Simulation summary

According to a mean-field microkinetic model on optB88-vdW//rev-vdW-DF2 (worse than guessing on published processes), thermal ALD of Mo on Mo(111) from Mo((CH3)3CN)2(N(CH3)2)2, then B2H6 (doses: 10 Pa for 2 s then 100 Pa for 10 s, with 5 s purges) (remark: this model missed its lab check; the model has no sink for the precursor's carbon, so any that stays limits growth; saturation is unsure, as dense layers rebuild the surface; no growth of Mo, with solid B favoured; that may be false, as this functional puts deposition too far uphill) has a net Mo growth per cycle (300 °C) of 0.00 atoms/nm² and a net Mo growth per cycle (400 °C) of 0.00 atoms/nm².